Calculated properties

orthorhombic Y2TiO5 (Pnma) was studied in HSEsol, where its formation energy from the elements equals -3.69 eV per atom.
inverse spinel Zn2SnO4 (Imma) was studied in r2SCAN+rVV10, where its formation energy from the elements equals -1.77 eV per atom.
minrecordite CaZn(CO3)2 was studied in r2SCAN+rVV10, where its formation energy from the elements equals -2.05 eV per atom.
Within DFT (r2SCAN), Ni3AuSi6 (#166) is found to have a formation energy from the elements of -0.34 eV per atom.
Zr35Ti36NbAl36 (#166) was studied in DFT (r2SCAN), where its formation energy from the elements equals -0.36 eV per atom.
Within r2SCAN+rVV10, Cd2InSb5 (#12) is found to have a formation energy from the elements of 0.05 eV per atom.
Within DFT (r2SCAN), BaZnB2O5 (C2) is found to have a formation energy from the elements of -2.61 eV per atom.
SrCu2Ga3 (Cmcm) was studied in DFT (r2SCAN), where its formation energy from the elements equals -0.37 eV per atom.
Ti15WS32 (#166) was studied in r2SCANh, where its formation energy from the elements equals -1.46 eV per atom.
Within DFT (r2SCAN), γ-yttrium disilicate is found to have a formation energy from the elements of -3.50 eV per atom.
MgGa2SnAs4 (#121) was studied in r2SCAN+rVV10, where its formation energy from the elements equals -0.40 eV per atom.
Within hybrid DFT (HSE06), MgZn3O4 (Cm) is found to have a formation energy from the elements of -1.84 eV per atom.